monoclinic FeMoSi2 (100) (No. 4), 14.0 Å film; PW91; magnetic moment per atom 0.28 μ_B/atom
Bi3SbTe6 (Pm); rev-vdW-DF2; V/N 34.3 Å^3/atom